Computed values

Formula & Symmetry & Case & Theory & Remark & Result \\
\hline
a 5-atom Rh cluster on Rh(111) & - & lowest form found, unreacted with the surface & r²SCAN+rVV10 & this method missed its lab check; the program warned about an electronic state; the slab's magnetism may be an artefact; its magnetic state differs between methods & per-atom dissociation energy of the supported cluster into isolated adatoms 0.76 eV; E_(N−1) + E_1 − E_N (adsorbed clusters and isolated adatom) 1.12 eV; E_form per atom (vs. bulk metal) 0.86 eV; binding energy per atom relative to free atoms (positive = bound) 4.92 eV; fragmentation energy into adsorbed clusters of 3 and 2 atoms 1.40 eV \\
rhodium aluminide & Pm-3m & Co on the Rh site (Co_Rh) & DFT-PBEsol & not checked against measurements; it's magnetic in only some functionals & formation energy above that of the most favorable Co site, at the Rh-rich extreme where the formation energy of a native defect falls to zero 0.83 eV; formation energy above that of the most favorable Co site, at the Al-rich extreme where the formation energy of a native defect falls to zero 0.00 eV; E_f − E_f,min for Co sites at mid-range chemical potentials 0.00 eV \\
SiHCl3/a-SiO2 with 4.1 surface OH groups per nm² & - & undissociated, 0.69 molecules/nm² & rev-vdW-DF2//r²SCAN+rVV10 & the same calculation in r2SCAN+rVV10 missed its lab check; one small patch, and a learned potential made the glass; the surface is metastable, as it has a lower form & E_ads (negative for stable adsorption) -0.58 eV \\
a free-standing (110) film of 10 cation layers cut from rock salt (Fm-3m) MgO & - & 2×2 cell, with 3 H2O taken up on each face per 50 Å² cell & LDA on r²SCAN+rVV10 geometries & not checked against measurements & energy relative to the bulk rock salt (Fm-3m) phase and free H2O at 0 K 10.2 meV per cation \\
electron-induced heterolytic cleavage SbH2(NH2) → SbH(NH2)⁺ + H⁻ in the gas phase & - & - & CCSD(T)//ωB97X-D3(BJ) & not checked against measurements & 0 K thermochemical limit for the reaction 9.16 eV \\
monoclinic zirconia & P21/c & V_O, O site, CN = 4, q = +2, N_def = 1e20 cm^-3, no phonon-carrier scattering, directional avg. & PBEsol (partly with r²SCAN force constants) + T-matrix and Boltzmann transport & the same calculation in r2SCAN missed its lab check on dopants that give free carriers; the defect's scattering is probably a little low; the host's anharmonic force constants fit less well than usual; a lower structure may have been missed; this charge state may not be the stable one & thermal conductivity (lattice part, 200 K) 13.1 W/m-K; thermal conductivity (lattice part, 400 K) 6.95 W/m-K; thermal conductivity (lattice part, 600 K) 4.97 W/m-K \\
h-BN & P63/mmc & O on N's site next to a vacancy of B, at the measured lattice, charge -2 & DFT-r2SCAN & such values missed their lab check & initial-state shift in N 1s core-electron binding energy (ΔCEBE) from its perfect-crystal value, for a single atom 3.6 Å from the defect center -1.53 eV; initial-state N 1s core-level binding-energy shift relative to the perfect crystal, averaged over 2 atoms 4.0 Å from the defect center -1.98 eV; initial-state N 1s core-level binding-energy shift relative to the perfect crystal, averaged over 2 atoms 4.4 Å from the defect center -1.97 eV \\
additional O atom in a-Ru72B28 & - & in one cell, at the most stable site, with nearby atoms B 1.44, Ru 2.04, Ru 2.10, Ru 2.16, Ru 2.44 Å away, without zero-point energy & DFT-r2SCAN & not checked against measurements; a learned potential made the glass & E_sol (most stable site, per atom, vs. triplet O2 gas) -0.50 eV \\
amorphous In-Zn-O with In:Zn = 1:1 & - & O atom (bonded to 2 In and 1 Zn; 3.76 Å from the defect) at an O vacancy holding two H (charge +2; as one H on metal and a hydroxyl; the missing O was bonded to 4 In; nearest metals In at 1.9 Å, In at 2.2 Å, In at 2.3 Å, In at 2.3 Å and Zn at 3.5 Å) & LAK on r²SCAN geometries & such values missed their lab check; a learned potential made the glass & nuclear quadrupole coupling constant C_Q of ¹⁷O -2.99 MHz \\
an isolated pair of neutral O and Cr atoms & - & lowest electronic state found, classical scattering by the repulsive part of the potential, by centre-of-mass energy & scalar-relativistic ωB97M-V & not checked against measurements & σ_m at 100 eV 1.95 Å²; σ_m at 300 eV 1.17 Å²; σ_m at 1000 eV 0.580 Å²; σ_m at 3000 eV 0.242 Å² \\
gadolinium- and cerium-doped Pca2_1 Hf0.5Zr0.5O2 with the two dopants on 12.5% and 6.25% of the cation sites respectively and 3.12% of the O sites vacant for charge compensation & - & no applied stress, one SQS realization with cell contents Hf13Zr13Gd4Ce2O62 & r²SCAN+rVV10 & the polar phase is strongly distorted; a more distorted form of the stress-free polar phase is lower & volume per cation site 34.71 Å^3; average anion off-centring along the polar direction, relative to the fluorite sites 0.168 Å \\
clean (0001) surface of ruthenium & - & H2O adsorbed on a full inhibitor layer of ethanethiol (bound by EtSH → C2H5S* + ½ H2; 6.3 per nm²), cell footprint 1.57 nm² & RPBE//r²SCAN+rVV10 & r2SCAN+rVV10 missed its lab check on layers' densities and losses & molecular adsorption energy (negative if bound) 0.55 eV \\
the Σ5 (740)/(810)[001] asymmetric tilt grain boundary in fcc Al & - & - & DFT-PBEsol & not checked against measurements & interfacial work of separation 1.78 J/m2 \\
gas-phase ligand exchange Rh(acac)(cod) + BH3 → RhH(cod) + BH2OC(CH3)(CHC(CH3)(O)) & - & acac: acetylacetonate, cod: 1,5-cyclooctadiene & r²SCAN-D4//ωB97X-D3(BJ) & not checked against measurements & H(products) − H(reactants) at 298 K 8.0 kJ/mol \\
monoclinic hafnium oxide & - & defect pair of C on the O site and interstitial H (C_O–H_i), at the O site with 3 Hf neighbors (average distance 2.08 Å), spin moment 0 μB in the +3 charge state and 1 μB in the +2 charge state, with the +3 charge state in a metastable structure & DD-r²SCAN & it has rearranged away from the named sites; one charge is never the lowest (negative U); the carrier changes its orbital on the way; one vibration describes it poorly; the host also self-traps holes; from an extrapolated curve; such barriers missed their lab check, and real ones can be far lower & hole capture barrier from Marcus theory (initial charge state +2) 0.02 eV \\
Si3N4/Si(111) stack & - & mean line of the regular Si atoms inside the amorphous Si3N4 in a stack & HSE06 ΔSCF & one small model of the interface; includes this model's interface dipole & Si 2p binding energy relative to the Si valence band maximum, calibrated to one measured line 101.71 eV \\
the gas-phase reaction [La(SH)3]2 → 2 La(SH)3 & - & - & a collision-limit estimate on CCSD(T)//PBE0-D3(BJ) & not checked against measurements & common logarithm of an upper bound on the high-pressure-limit rate constant in s⁻¹ at 200 °C -11.1; common logarithm of an upper bound on the high-pressure-limit rate constant in s⁻¹ at 300 °C -5.7; common logarithm of an upper bound on the high-pressure-limit rate constant in s⁻¹ at 400 °C -1.9 \\
lithium niobate & R3c & LiNbO3-type, (11-20)[1-100] shear, other stress components relaxed & DFT-r2SCAN & - & interatomic distance of the most elongated Nb-O neighbor pair at 0% applied shear strain 2.135 Å; interatomic distance of the most elongated Nb-O neighbor pair at 1.4% applied shear strain 2.158 Å; interatomic distance of the most elongated Nb-O neighbor pair at 3.5% applied shear strain 2.194 Å; interatomic distance of the most elongated Nb-O neighbor pair at 7% applied shear strain 2.261 Å; interatomic distance of the most elongated Nb-O neighbor pair at 10.5% applied shear strain 2.342 Å; interatomic distance of the most elongated Nb-O neighbor pair at 14% applied shear strain 2.452 Å \\
electron-induced heterolytic cleavage ZnH(SH) → Zn(SH)⁺ + H⁻ in the gas phase & - & - & r²SCAN-D4//ωB97X-D3(BJ) & not checked against measurements & 0 K thermochemical limit for the reaction 10.94 eV \\
iridium & Fm-3m & Ti substitutional (Ti_Ir), supercell with 108 lattice sites & DFT-r2SCAN & - & local magnetic moment on Ti 0.00 μB \\
MoF6* → MoF5* + F* on Mo(321) precovered with 10.8 H/nm² & - & 1.11 nm² of surface per periodic cell & harmonic transition-state theory on rev-vdW-DF2 & this method missed its lab check on clean surfaces' barriers; may be too fast, as any rise to the separated fragments isn't counted; further bonds break past the saddle & decadic logarithm of the reactive sticking coefficient at 300 °C in the absence of blocking by the layer 0.0 \\
inward diffusion of N at the Al/Ir-terminated IrAl(110) surface & - & 2.0 N atoms/nm², from its most stable site up to 2.15 Å deep to that 2.15 to 4.3 Å deep & r²SCAN+rVV10 + harmonic transition-state theory on rescaled rev-vdW-DF2 geometries and vibrations & not checked against measurements & decadic logarithm of the 200 °C rate coefficient in s⁻¹ -1.1; decadic logarithm of the 300 °C rate coefficient in s⁻¹ 1.4; decadic logarithm of the 400 °C rate coefficient in s⁻¹ 3.1 \\
AlBr* dissociation to Al* and Br* on Al-terminated Al3Ta(110) & - & - & harmonic transition-state theory on r²SCAN+rVV10//rev-vdW-DF2 & the same calculation in rev-vdW-DF2 missed its lab check on barriers; the surface itself rearranges; the saddle is mainly another motion than the bond's breaking & log₁₀ of the forward rate constant k_f (s⁻¹) at 200 °C 11.2; log₁₀ of the forward rate constant k_f (s⁻¹) at 300 °C 11.4; log₁₀ of the forward rate constant k_f (s⁻¹) at 400 °C 11.6 \\
free pair of neutral selenium and platinum atoms & - & lowest state found, classical two-body scattering using the repulsive portion of V(R), COM collision energy & scalar-relativistic Hartree-Fock & not checked against measurements & σ_m at 100 eV 4.81 Å²; σ_m at 300 eV 3.19 Å²; σ_m at 1000 eV 1.81 Å²; σ_m at 3000 eV 1.00 Å² \\